Computed values

## KLiBeF4 (P6_3, no. 173), element: Li
DFT (r2SCAN) results
remark: may include the filling of a band
binding energy E_b of the least strongly bound lithium atom: 7.63 eV
extraction voltage of the most weakly bound Li atom: 7.63 V